According to r2SCAN+U, monoclinic PbCoPaO₅ (space group No. 15) has an antiferromagnetic ordering temperature of 24 K, a mean-field estimate of the ordering temperature of 36 K, a Weiss constant θ of -25 K, a spin-wave bandwidth of 5.2 meV, a maximum spin wave speed c_max of 2.3 km s⁻¹ and a minimum spin-wave velocity of 1.4 km s⁻¹. According to r2SCAN meta-GGA, orthorhombic NbCoPd (space group No. 63) has an antiferromagnetic ordering temperature of 399 K, a mean-field estimate of the ordering temperature of 511 K, a Weiss constant θ of -242 K, a spin-wave bandwidth of 289 meV, a maximum spin wave speed c_max of 87 km s⁻¹ and a minimum spin-wave velocity of 65 km s⁻¹.